{"compound": "CdZnSSe", "space_group": "No. 156", "method": "DFT (PBEsol)", "orientationally averaged effective hole mass (harmonic average) [m_e]": 0.261}
{"compound": "ScInN2", "space_group": "No. 8", "system": "-3.6% uniaxial strain along [100]", "method": "DFT (PBEsol)", "orientationally averaged effective hole mass (harmonic average) [m_e]": 0.901, "strain-induced change in total energy [meV per atom]": 13.69, "uniaxial normal stress (compression negative) [GPa]": -10.48}